Simulation summary

Task: estimate the LDA result for Ni at the Σ9 (221)[1-10] symmetric tilt grain boundary in fcc Rh (substituting for Rh, 1.15 solute atoms per nm²) (remark: the functionals differ on the solute's moment).
Answer: magnetic moment of the Ni solute 0.00 μB